First-principles data

amorphous GaZnO_x (Ga/Zn = 1/2), Zn atom (bonded to 4 O; 1.84 Å from the defect) at an O vacancy (charge +2; the missing O was bonded to 1 Ga and 2 Zn; nearest metals Zn at 1.8 Å, Ga at 1.9 Å, Zn at 2.2 Å, Ga at 3.1 Å and Zn at 3.4 Å) | HSE06 on r2SCAN geometries (remark: such values missed their lab check; a learned potential made the glass; includes a lasting rearrangement of the glass) | quadrupole coupling C_Q of ⁶⁷Zn: 14.0 MHz